DFT results

With PBE0@PBE, we obtain for a (001)-oriented surface of rocksalt sodium chloride (8.4 Å thick) an IP of 8.1 eV. As measured, NaCl (Fm-3m) has an ionisation energy of 9 eV.

Calculations on a 2D slab of ZrSeTe [P3m1] (1 ML) with r2SCAN+D3(BJ) yield an IP of 5.0 eV.